Within r²SCAN+rVV10, LiFeScS3 (P6322) is found to have a magnetization M of 0.00 μB/atom.
Within r2SCAN, monoclinic K2SnGe2O7 (C2/c) is found to have a magnetization M of 0.00 μB/atom.
Within PBE, cubic HfPd (Pm-3m) is found to have a magnetization M of 0.00 μB/atom.
Within r²SCAN+D4, CuAuBr4 (C2) is found to have a magnetization M of 0.00 μB/atom.